Calculated properties

LAK on r2SCAN geometries run on a-InGaZnO4, In atom (bonded to 5 O; to 6 O without the defect; 2.48 Å from the defect) at an O vacancy holding one H (charge -1; as H on metal; the missing O was bonded to 1 In, 2 Ga and 1 Zn; nearest metals Zn at 1.8 Å, Ga at 2.2 Å, Ga at 2.4 Å, In at 2.5 Å and Ga at 2.9 Å) (remark: such values missed their lab check, which had only other elements; a learned potential made the glass; it may ionize in a larger cell; metals trap two of the electrons, and in HSE06 such forms are almost never as stable as charge +1; includes a lasting rearrangement of the glass) finished: quadrupole coupling C_Q of ¹¹⁵In = 330 MHz